First-principles data

We ran r²SCAN on the Hf-V-Ir-Al compound HfVIrAl (F-43m, No. 216) and found that its saturation magnetic polarisation J_s is 0.55 T.
We ran r2SCAN+rVV10 on the rubidium neptunium tin bromide RbNpSn2Br8 (P2/m, No. 10) and found that its saturation magnetic polarisation J_s is 0.11 T.
When the hafnium titanium nitride Hf4TiN4 (I4/m, No. 87) is calculated with r²SCAN, the saturation magnetic polarisation J_s is 0.036 T and the spin polarization of the density of states at the Fermi level is -21 %.
We ran r2SCAN+U on Cu2Ti3V(PO4)6 (P1, No. 1) and found that its saturation magnetic polarisation J_s is 0.026 T and its spin polarization of the density of states at the Fermi level is 100 %.
We ran r²SCAN on Hf4Co (I4/m) and found that its saturation magnetic polarisation J_s is 0.17 T and its spin polarization of the density of states at the Fermi level is 11 %.
When the gadolinium protactinium oxide GdPa2O6 (Immm, No. 71) is calculated with r²SCAN, the saturation magnetic polarisation J_s is 0.58 T and the spin polarization of the density of states at the Fermi level is -95 %.
We ran r²SCAN on the cerium magnesium germanide Ce6Mg23Ge (Fm-3m, No. 225) and found that its saturation magnetic polarisation J_s is 0.040 T and its spin polarization of the density of states at the Fermi level is 5 %.
We ran r²SCAN on the calcium yttrium plutonium nitride CaY2PuN4 (P2/m, No. 10) and found that its saturation magnetic polarisation J_s is 0.39 T.
When the yttrium palladium carbide Y4PdC2 (Cmcm, No. 63) is calculated with r²SCAN, the saturation magnetic polarisation J_s is 0.14 T and the spin polarization of the density of states at the Fermi level is 55 %.
When Ce2ONS (P3m1, No. 156) is calculated with r²SCAN, the saturation magnetic polarisation J_s is 0.13 T and the spin polarization of the density of states at the Fermi level is 100 %.
When the cesium rubidium rhenium sulfide CsRbReS4 (P21/m, No. 11) is calculated with r2SCAN+rVV10, the saturation magnetic polarisation J_s is 0.054 T and the spin polarization of the density of states at the Fermi level is 100 %.
We ran r²SCAN on Ba3CaCuSi6O17 (Ama2, No. 40) and found that its saturation magnetic polarisation J_s is 0.028 T.
We ran r²SCAN on La2MgRhO6 (P21/c) and found that its saturation magnetic polarisation J_s is 0.095 T.
When the cobalt ruthenium sulfide CoRuS4 (P21/c, No. 14) is calculated with r²SCAN, the saturation magnetic polarisation J_s is 0.13 T and the spin polarization of the density of states at the Fermi level is 100 %.
When the copper platinum chloride CuPtCl5 (C2/c, No. 15) is calculated with r2SCAN+rVV10, the saturation magnetic polarisation J_s is 0.029 T and the spin polarization of the density of states at the Fermi level is -72 %.
When the radium europium chloride RaEuCl4 (P4/mmm, No. 123) is calculated with r2SCAN+rVV10, the saturation magnetic polarisation J_s is 0.44 T.
When the cesium copper technetium chloride CsCu2TcCl8 (C2/m, No. 12) is calculated with r2SCAN+rVV10, the saturation magnetic polarisation J_s is 0.15 T and the spin polarization of the density of states at the Fermi level is -100 %.
When the potassium chromium neptunium sulfide K3CrNp3S8 (R-3m, No. 166) is calculated with r2SCAN+rVV10, the saturation magnetic polarisation J_s is 0.41 T and the spin polarization of the density of states at the Fermi level is 100 %.
When the Sc-Zn-Al compound Sc2Zn3Al (Fmmm, No. 69) is calculated with r²SCAN, the saturation magnetic polarisation J_s is 0.069 T and the spin polarization of the density of states at the Fermi level is 14 %.
When Ni2FeGa (orthorhombic martensite) is measured, the saturation moment per atom is 0.792 μB (5 K). We ran r²SCAN on the Ni-Fe-Ga compound Ni2FeGa (P4/mmm, No. 123) and found that its saturation magnetic polarisation J_s is 0.98 T and its spin polarization of the density of states at the Fermi level is -9 %.
When the lithium cerium germanide LiCe4Ge4 (Pnma, No. 62) is calculated with r²SCAN, the saturation magnetic polarisation J_s is 0.25 T and the spin polarization of the density of states at the Fermi level is 76 %.
When Y4Ga3Si (Pmm2) is calculated with r²SCAN, the saturation magnetic polarisation J_s is 0.077 T and the spin polarization of the density of states at the Fermi level is 7 %.
When the iron rhodium zinc boride FeRh18Zn10B8 (P4/mbm, No. 127) is calculated with r²SCAN, the saturation magnetic polarisation J_s is 0.12 T and the spin polarization of the density of states at the Fermi level is -2 %.
When the cesium palladium neptunium telluride Cs2Pd2NpTe4 (C2/m, No. 12) is calculated with r2SCAN+rVV10, the saturation magnetic polarisation J_s is 0.12 T and the spin polarization of the density of states at the Fermi level is 34 %.
When the potassium strontium plutonium bromide K2SrPuBr6 (P21/c, No. 14) is calculated with r2SCAN+U, the saturation magnetic polarisation J_s is 0.19 T.
When the rubidium potassium uranium chloride RbK2UCl6 (R3, No. 146) is calculated with r2SCAN+U, the saturation magnetic polarisation J_s is 0.098 T.
When VSeCl (C2/m, No. 12) is calculated with r2SCAN+rVV10, the saturation magnetic polarisation J_s is 0.36 T.
We ran r²SCAN on the Ba-Mg-Ag compound Ba4MgAg (P4/mmm, No. 123) and found that its saturation magnetic polarisation J_s is 0.034 T and its spin polarization of the density of states at the Fermi level is 1 %.
When the magnesium cobalt boride Mg2Co5B4 (Fmmm, No. 69) is calculated with r²SCAN, the saturation magnetic polarisation J_s is 0.086 T and the spin polarization of the density of states at the Fermi level is -56 %.
When the sodium lithium hafnium fluoride NaLi2HfF8 (I-4, No. 82) is calculated with r²SCAN, the saturation magnetic polarisation J_s is 0.085 T and the spin polarization of the density of states at the Fermi level is -100 %.
We ran r2SCAN+U on Mn5(HPO4)2(PO4)2·4H2O (C2/c, No. 15) and found that its saturation magnetic polarisation J_s is 0.15 T.
We ran r2SCAN+U on the lanthanum uranium oxide LaU2O6 (P21, No. 4) and found that its saturation magnetic polarisation J_s is 0.28 T.